## UIrPN [No. 166]
r2SCAN results
remark: the magnetic order is undecided
magnetization M: 0.3 Bohr magnetons per atom

## PaNTe [Pmmn]
r2SCAN+rVV10 results
magnetization M: 0.0 Bohr magnetons per atom

## orthorhombic samarium orthochromite
PBE results
remark: 4f moments left out
magnetization M: 0.0 Bohr magnetons per atom

## LiCu2NiS4 [No. 121]
r2SCAN results
magnetization M: 0.1 Bohr magnetons per atom